{"formula": "Bi3In5S12", "sg": "C2/m", "xc": "r2SCAN shifted to the HSE06 gap", "calculated onset above band gap [eV]": 0.31, "onset of direct absorption at 10 per μm [eV]": 2.84, "direct absorption at 589 nm [per μm]": 0.00, "efficiency of an ideal solar cell 0.5 μm thick by direct absorption [%]": 14.0}
{"formula": "YZrP2", "sg": "R-3m", "xc": "r2SCAN", "field gradient Vzz (P) [×10²¹ V/m²]": -0.26, "field gradient's asymmetry (P)": 0.00}